Br4CeCl2Li2 (space group C2/m) by r²SCAN → mass density 3.50 g cm⁻³, energy relative to the most stable decomposition products 32 meV per atom, cohesive energy per atom 3.55 eV/atom
Cs2SnVBr6 (space group Fm-3m) by r2SCAN+U+rVV10 → mass density 4.46 g cm⁻³
HfSe3Zr (space group C2/m) by r²SCAN → mass density 7.34 g cm⁻³, energy relative to the most stable decomposition products 46 meV per atom, cohesive energy per atom 5.44 eV/atom, density of states at the Fermi level 0.49 per eV per atom
CuNiZn (space group I4mm) by r²SCAN → mass density 8.95 g cm⁻³, cohesive energy per atom 3.44 eV/atom, density of states at the Fermi level 0.348 per eV per atom
orthorhombic GeN2Zn by r2SCAN+rVV10 → mass density 6.12 g cm⁻³, energy relative to the most stable decomposition products -235 meV per atom, cohesive energy per atom 4.23 eV/atom
ordered Rb2Ba0.5Sr0.5Ag (space group R3m) by r2SCAN+rVV10 → mass density 2.62 g cm⁻³, energy relative to the most stable decomposition products 48 meV per atom, cohesive energy per atom 1.81 eV/atom, density of states at the Fermi level 0.67 per eV per atom
Ca3NNa (space group P63/mmc) by r2SCAN+rVV10 → mass density 1.75 g cm⁻³, energy relative to the most stable decomposition products 46 meV per atom, cohesive energy per atom 3.03 eV/atom, density of states at the Fermi level 0.47 per eV per atom
MnOs (space group Pm-3m) by r²SCAN → mass density 15.13 g cm⁻³, cohesive energy per atom 5.73 eV/atom, density of states at the Fermi level 0.43 per eV per atom